We ran LDA on GeAsSe (Pnna) ((001) plane strained biaxially by -1.5%) and found that its calculated band gap is 1.6 eV. We ran HSEsol+SOC on Ag₂HgSiOTe₃ (Cm) and found that its volume is 27 Å^3/atom. We ran WC on KTaAs₂ (I4̄2d) and found that its CBM effective mass is 0.71 m_e. We ran PBEsol on CaCdF₄ (P4/mmm) and found that its polycrystalline shear modulus in the Voigt-Reuss-Hill approximation is 35.90 GPa, its Hill-averaged Young's modulus is 95.95 GPa, its highest zone-center phonon frequency of the computed cell is 393.5 cm-1, its enthalpy of mixing ΔH_mix from the Fm3̄m end members CaF₂ and CdF₂ is 2.369 meV per atom, its ν_VRH is 0.337 and its polycrystalline longitudinal sound velocity is 5.520 km/s. When K₂PbBiSb (Ima2) is calculated with PET-MAD-S 1.6 (machine-learned potential), the ΔHf is -0.4 eV atom⁻¹. When VCr₂Rh₉ (P3̄m1) is calculated with PBEsol, the vt (polycrystal) is 3.959 km/s and the Debye temperature (elastic) is 553.7 K. When Rb₄AuHCl₂ (P2/m) is calculated with PBEsol (remark: without LO-TO splitting), the top zone-centre optical mode is 423 cm-1. We ran PBEsol on Hf₅AlC₂ (P6̄m2) (remark: without LO-TO splitting) and found that its top zone-centre optical mode is 593 cm-1.